Q: What does r2SCAN meta-GGA give for the non-dissociated screw dislocation in cubic aluminium antimonide (AlSb) in F-43m (Burgers vector 1/2⟨110⟩, line along ⟨110⟩, core structure: shuffle set, in the middle of a six-membered ring, dipole array with cores 21 Å apart) (remark: not checked against measurements)?
A: The core energy for a core radius of one Burgers vector is 0.372 eV/Å, the dislocation energy per unit length, including core and elastic contributions is 0.685 eV/Å, the prelogarithmic factor Kb²/4π is 0.290 eV/Å and the excess volume per unit length, ΔV/L is 0.4 Å³/Å.

Task: estimate the GGA-PBEsol result for the 1/2⟨111⟩ dislocation of edge character in cubic wolfram (W) in Im-3m (1/2⟨111⟩(110) slip system, dislocation line along ⟨112⟩, dipole array with a core–core distance of 24 Å) (remark: not checked against measurements).
Answer: core energy for a core radius of one Burgers vector 0.730 eV/Å, dislocation energy per unit length, including core and elastic contributions 2.153 eV/Å, prelogarithmic factor Kb²/4π 0.818 eV/Å and excess volume per unit length, ΔV/L 3.3 Å³/Å

Q: What does r2SCAN meta-GGA give for the 30° Shockley partial in BN in F-43m (Burgers vector 1/6⟨112⟩, line along ⟨110⟩, glide plane (111), lowest core structure found, dipole array with cores 12 Å apart) (remark: not checked against measurements; the cell has little or no gap, so it may not be converged)?
A: The dislocation core energy per unit length (core radius rc = b), average of the B and N cores is 0.638 eV/Å and the average line energy of the B- and N-terminated dislocation cores, sum of core, elastic strain and fault terms is 1.485 eV/Å.

Q: What does GGA-PBEsol give for the perfect a/2⟨110⟩ edge dislocation with a ⟨110⟩ line on {001} in cubic aluminium (Al) in Fm-3m (Burgers vector 1/2⟨110⟩, line along ⟨110⟩, glide plane (001), core structure: compact, dipole array with cores 42 Å apart) (remark: not checked against measurements; the shear moduli aren't converged)?
A: The core energy for a core radius of one Burgers vector is 0.271 eV/Å and the prelogarithmic factor Kb²/4π is 0.199 eV/Å.

Task: estimate the r2SCAN meta-GGA result for the 30° Shockley partial in GaP in F-43m (Burgers vector 1/6⟨112⟩, line along ⟨110⟩, glide plane (111), core structure: glide set, with its core atoms paired along the line, dipole array with cores 19 Å apart) (remark: not checked against measurements).
Answer: dislocation core energy per unit length (core radius rc = b), average of the Ga and P cores 0.165 eV/Å, average line energy of the Ga- and P-terminated dislocation cores, sum of core, elastic strain and fault terms 0.450 eV/Å, prelogarithmic factor Kb²/4π 0.147 eV/Å and dislocation excess volume per unit length (average of Ga and P cores) 1.4 Å³/Å

Q: What does r2SCAN meta-GGA give for the non-dissociated 60° dislocation in cubic aluminum monophosphide (AlP) in F-43m (Burgers vector 1/2⟨110⟩, line along ⟨110⟩, glide plane (111), core structure: shuffle set, with a fivefold column, dipole array with cores 18 Å apart) (remark: not checked against measurements; depends a little on where the elastic correction puts the line)?
A: The dislocation core energy per unit length (core radius rc = b), average of the Al and P cores is 0.596 eV/Å.

Task: estimate the r2SCAN meta-GGA result for the interstitial Frank partial in cubic carborundum (SiC) in F-43m (1/3⟨111⟩ partial dislocation, line along ⟨110⟩, fault in the (111) plane, core configuration of lowest energy found, periodic dipoles with 15 Å between cores) (remark: not checked against measurements; the cell has little or no gap, so it may not be converged).
Answer: dislocation core energy per unit length (core radius rc = b), average of the C and Si cores 2.153 eV/Å and average line energy of the C- and Si-terminated dislocation cores, sum of core, elastic strain and fault terms 2.628 eV/Å